Calculations on one Cs atom on free-standing monolayer 1H-MoSe2 with a vacancy of one Mo and three of its Se neighbours (cut from the upper face) with rev-vdW-DF2 on r²SCAN+rVV10 geometries (remark: not checked against measurements) yield an out-of-plane diffusion barrier across the sheet from the top side, from the landing site of 4.01 eV and a ΔE‡ for upward passage through the sheet, relative to the landing site on the lower face of 3.93 eV.